DFT results

1. N dangling bond (backed by two Si) with Se in place of the N near the interface of Si2N2O on Si(001), distance from interface 1 into the amorphous Si2N2O: 0.4 Å: r2SCAN (remark: one site in one model; one charge is only metastable; a nearby site is lower; a lower state of another sort isn't counted; the same calculation in HSE06 missed its lab check) thermodynamic charge-state transition energy (+2/+1) from the top of the silicon valence band -0.35 eV, thermodynamic charge-state transition energy (+2/0) from the top of the silicon valence band -0.36 eV
2. clean rutile TiO2(110), Cl atom (in ClMoO2; bonded to Mo) of reacted MoO2Cl2 (split into ClMoO2 (on O and Ti) and Cl (on Ti)), 0.87 nm⁻² coverage: PBEsol ΔSCF on r2SCAN+rVV10 geometries (remark: its lab check passed, but had no case like this; other products may be lower) Cl 2p3/2 binding energy (referenced to the vacuum level of the adsorbate-free surface, calibrated to one measured line) 205.39 eV
3. amorphous In-Ga oxide (In:Ga = 3:1), In atom (bonded to 6 O at 2.09 to 2.43 Å), defect-free, quenched sample 7: r2SCAN with semicore states (remark: such values missed their lab check, which had only other elements; a learned potential made the glass) ¹¹⁵In nuclear quadrupole coupling constant (C_Q) -241 MHz
4. pristine Co(0001) surface, reaction ZnEt* → Zn* + Et* (further dissociation; following ZnEt2 → ZnEt* + Et*; the grafted Zn is bonded to three Co of the surface), 0.84 nm² simulation cell: r2SCAN+rVV10 (remark: not checked against measurements) activation energy 0.96 eV, reverse barrier 0.72 eV
5. Ni3Si (Pm-3m), Nb substituting for Si (Nb_Si): optB86b-vdW on r2SCAN geometries (remark: not checked against measurements) Nb impurity formation energy, referenced to bulk Nb and bulk Si 0.90 eV
6. isolated Au adatom on Mo(110) under 3% biaxial compressive strain: RPBE (remark: the same calculation in r2SCAN+rVV10 missed its lab check on metal adatoms) adatom binding energy relative to the free atom (negative = bound) -3.124 eV
7. a-SiO2 with 4.1 F atoms/nm², etch step (*O)2SiF2 + CF4(g) → (*O)SiF3 + *OCF3 (CF4 breaking the Si-O back bond; once the site has reacted with 1 HF), fourfold-coordinated Si, initially 1.56/1.57 Å from its F neighbors and 1.60/1.60 Å from its O neighbors, 1.60 Å bond dissociates, 1.45 nm² simulation cell: HSE06-D3(BJ)//r2SCAN+rVV10 (remark: one edge is a state of the slab's back; one patch of a glass that a learned potential made; one site of one small amorphous model; the surface is metastable, as it has a lower form) theoretical HOMO–LUMO gap of the thin slab before the step, including surface states 7.67 eV, vacuum-aligned HOMO level of the starting slab -9.83 eV, energy of the lowest unoccupied state of the initial slab, referenced to vacuum -2.16 eV, theoretical energy gap Eg of the thin slab with its surface states at the transition state 3.36 eV, theoretical Eg of the thin slab with adsorbed products, surface states included 7.72 eV
8. zinc blende Zn0.67Mg0.33O with Si on 4.17% of the cation sites and compensating vacancies on 4.17% of the cation sites, stress-free, one quasi-random Zn28Mg16Si2O48 cell: r2SCAN+rVV10 (remark: not checked against measurements) cell length a 4.537 Å
9. layered hexagonal (held flat) AlN with P on 4.17% of the anion sites, stress-free, Al48P2N46 cell: HSE06 on r2SCAN+rVV10 geometries (remark: not checked against measurements) ΔE relative to wurtzite 291.1 meV per formula unit
10. otherwise hydrogen-covered diamond (111) surface, reaction BH2* → BH* + H* (decomposition of an adsorbed fragment; the group's H moves to a surface C atom that is two bonds from its site) at two neighbouring top atoms (C-BH2 and bare C), computational cell spanning 0.88 nm^2: transition-state theory on HSE06-D3(BJ)//r2SCAN+rVV10 (remark: r2SCAN+rVV10 missed its lab check on barriers) barrier-crossing rate constant at 700 °C expressed as log10(k/s⁻¹) 7.8, barrier-crossing rate constant at 900 °C expressed as log10(k/s⁻¹) 8.6, barrier-crossing rate constant at 1100 °C expressed as log10(k/s⁻¹) 9.2
11. Hf0.5Zr0.5O2/SiO2 on a (001)-oriented silicon substrate, Si atom (bonded to 3 O at 1.62 to 1.65 Å and 1 Si at 2.42 Å; 1.6 Å from the defect's centre; 2.6 Å into the amorphous SiO2 from the Si/SiO2 interface at the channel's lower face) at an O vacancy (charge 0; 2.3 Å into the amorphous SiO2 from the SiO2/Hf0.5Zr0.5O2 interface nearest the channel's lower face) in a stack: HSE06 (remark: one small model of the interface; includes a wider rearrangement of the stack) IAO partial charge on Si in the ground state 1.36 e
12. tetragonal GeO2, W substituting for Ge (W_Ge), spin-polarized, total moment 0 μB at charge state +2 and 1 μB at charge state +1: HISS (remark: such values missed their lab check) spectral width of the emission at T = 0 K (e⁻ capture, initial q = +2) 0.62 eV, emission FWHM at 0 K for hole capture in charge state +1 0.60 eV